Computed values

r2SCAN+D3(BJ) gives Zr3TiS2Se6 (space group C2/m) a theoretical density of 4.947 g/cm3, a mean NN distance of 2.589 Å, a lattice parameter along the a axis of 13.77 Å, a unit-cell parameter b of 3.699 Å, a lattice parameter c of 12.82 Å and an angle β between the conventional lattice vectors a and c of 117.9 degrees.